Calculated properties

B2MgNi2 (#139) by LDA → formation energy from the elements -0.3 eV/atom
Mn3Cu (Pmmn), -2.25% uniaxial strain along [001], other dimensions held by GGA-PBEsol (remark: doubtful) → calculated bandgap 0.0 eV
β-magnesium silicide by GW (G0W0@PBE) → calculated bandgap 0.6 eV; vs lab value: band gap 0.77 eV (cubic)
C4H20Cl6Ir2O6 (#2), under biaxial strain of +1.6% in the (001) plane by r2SCAN+D3(BJ)-ATM → ΔE vs. the undeformed cell 0.366 meV atom⁻¹, mean in-plane stress (negative in compression) 0.345 GPa
Co2FeMnNi6 (#11) by HSE06 → calculated bandgap 0.0 eV
HfZr3STe7 (P3m1) by rev-vdW-DF2 → DOS within ~0.4 eV of E_F 0.342 states/eV per atom
Cu3Ge (Pm-3m) by PBEsol+D3(BJ) → average volume per atom 12 Å³ per atom
eta-AuSn4 (#68), +4.5% shear, axes [010] and [001] by r²SCAN → mean nearest-neighbor separation 2.882 angstrom, shortest Sn–neighbor distance in the first coordination shell 2.877 angstrom, longest Sn–neighbour distance in the first coordination sphere 3.069 angstrom
InPdSb4 (#123) by HSE06 (remark: doubtful: it includes the strain energy of another functional's geometry) → formation energy from the elements -0.1 eV/atom
C6H2Br2N2O (#19), under 3 GPa by HSE06+D3(BJ) → electron effective mass 2.87 mₑ
NiTa7 (#139) by PET-OMat-S (machine-learned potential) → lowest Γ-point phonon frequency excluding acoustic modes (imaginary reported as negative) 96.23 cm^-1
Cd2InLiSe4 (#121) by HSE06 → average volume per atom 28 Å³ per atom